Crystal, Case, Theory, Remark, Result
clean (111) surface of iridium, "band of the umbrella of CH3 bonded to N (mixed with the antisymmetric deformation of CH3 bonded to Si; 2 modes per cell) at the reacting site before the step SiMe3* → SiMe2* + Me* (earlier: SiMe3(NMe2) dissociates at its bond to NMe2), 1.0 nm² surface cell", rev-vdW-DF2, not checked against measurements, IR intensity per cell with the field normal to the surface 3.5 km/mol
"Si(100)-(2×1), with one NH2 and one H on each dimer, and every NH2 on the same side of the row", "band of the twist of CH2 bonded to C and N (mixed with the wag of CH2 bonded to C and N; 3 modes per cell) at the reacting site after the step N-H* + Hf(NEtMe)4 → N-Hf(NEtMe)3* + HNEtMe, 1.2 nm² cell", PBEsol, "not checked against measurements; the product may have lower forms; rough, from few k-points", sum of the two in-plane components of the infrared intensity per cell 32 km/mol
Q³ α-cristobalite SiO2(101) surface (4.9 SiOH nm⁻²), "band of the Al-O stretch of O bonded to two Al and C (mixed with the rock of CH3 bonded to C; skeletal bend at Al bonded to C and three O; one mode per cell) at the reacting site after the step O-SiMe3* + [AlMe2(OiPr)]2 → O-Al2Me3(OiPr)2* + SiMe4 (earlier: SiMe3(NMe2) binds at O-H and loses NMe2 as HNMe2), 1.6 nm² surface cell", PBEsol, not checked against measurements; the product may have lower forms, IR intensity per cell with the field normal to the surface 0.3 km/mol
Ge(100)-(2×1) surface made up of H–Ge–Ge–SH dimers with all SH groups on one side of the row, "band of the Ge-H stretch of GeH bonded to three Ge (one mode per cell) at the reacting site before the step S-H* + MoO2Cl2 → S-MoO2Cl* + HCl, 1.3 nm² surface cell", r2SCAN+rVV10, not checked against measurements, IR intensity per cell with the field normal to the surface 14 km/mol
bare Co(0001), "band of the N-H stretch of NH bonded to C and two Co (one mode per cell) at the reacting site after the step aniline → NHPh* + H* (aniline dissociates at a bond to H), 0.8 nm² cell", r2SCAN+rVV10, not checked against measurements; the product may have lower forms, IR intensity per cell with the field normal to the surface 1.2 km/mol
bare InAs(110) surface with no adsorbates, "band of the antisymmetric deformation of CH3 bonded to Si (mixed with the antisymmetric deformation of CH3 bonded to N; 7 modes per cell) at the reacting site after the step SiMe3(NMe2) → SiMe3* + NMe2*, 1.6 nm² surface cell", r2SCAN+rVV10, not checked against measurements; the product may have lower forms, IR intensity per cell with the field normal to the surface 5.4 km/mol
amorphous HfO2 with 6.7 OH per nm², "band of the bend of OH bonded to two Hf (the highest in wavenumber of 3 such; one mode per cell) at the reacting site before the step O-H* + SiMe3(NMe2) → O-SiMe3* + HNMe2, 1.2 nm² cell", rev-vdW-DF2, "not checked against measurements; one small patch, and a learned potential made the glass", IR intensity per cell with the field normal to the surface 6.9 km/mol
β-Si3N4(0001) with 6.0 NH2 and 6.0 NH per nm², "band of the twist of CH2 bonded to C and N (the higher in wavenumber of 2 such; one mode per cell) at the reacting site before the step N-Hf(NH2)(NEtMe)2* + NH3 → N-Hf(NH2)2(NEtMe)* + HNEtMe (earlier: Hf(NEtMe)4 binds at N-H and loses NEtMe as HNEtMe, then NH3 replaces the grafted group's NEtMe with NH2, releasing HNEtMe), 1.5 nm² cell", r2SCAN+rVV10, not checked against measurements, IR intensity per cell with the field normal to the surface 5.6 km/mol
bare TiO2(110) in the rutile structure, "band of the Mo-O stretch of O bonded to Mo (one mode per cell) at the reacting site after the step MoO2Cl2 → MoO2Cl* + Cl*, 1.1 nm² surface cell", r2SCAN+rVV10, not checked against measurements; the product may have lower forms, IR intensity per cell with the field normal to the surface 78 km/mol
amorphous InGaZnO4 surface with 6.9 OH groups per nm², "band of the Si-O stretch of O bonded to Ga and Si (one mode per cell) at the reacting site before the step O-Si(SiCl3)Cl2* + H2O → O-Si(SiCl3)Cl(OH)* + HCl (earlier: Si2Cl6 binds at O-H and loses Cl as HCl; SiCl3 = trichlorosilyl), 1.2 nm² surface cell", r2SCAN+rVV10, "not checked against measurements; one small patch, and a learned potential made the glass", IR intensity per cell with the field normal to the surface 36 km/mol
clean (0001) surface of ruthenium, "band of the C-H stretch of CH bonded to two C and Ru (4 modes per cell) at the reacting site before the step C5H5* → C5H4* + H* (earlier: Cp is adsorbed alone), 1.0 nm² surface cell", PBEsol, not checked against measurements, IR intensity per cell with the field normal to the surface 0.0 km/mol
OH-terminated 4H-SiC(0001) (one OH per surface Si atom), "band of the C-H stretch of CH3 bonded to N (one mode per cell) at the reacting site after the step O-H* + Hf(NMe2)4 → O-Hf(NMe2)3* + HNMe2, 1.0 nm² surface cell", r2SCAN+rVV10, not checked against measurements; an idealized termination; the product may have lower forms, IR intensity per cell with the field normal to the surface 1.2 km/mol